Within r2SCAN, Au<sub>9</sub>Sn(100) [C2/m] (14.0-Å-thick slab) (remark: doubtful) is found to have an average DOS within approximately ±0.2 eV of the Fermi level of 0.266 states/eV per atom.